[DFT-HSE06] interstitial O near the interface of amorphous Al2O3 on amorphous In3GaZn2O8, 2.4 Å into the amorphous In3GaZn2O8 from interface 1, bonded to 2 Ga + 1 O at charge +2, bonded to 2 Ga + 1 Zn at charge -2 (remark: one site in one model; shallow levels aren't counted; the defect moves or rebonds away from this site; its depth differs with its charge): energetically favored charge state with the Fermi level at the top of the valence band of amorphous In₃GaZn₂O₈ = 2 e, stable charge state at the CBM of amorphous In₃GaZn₂O₈ = -2 e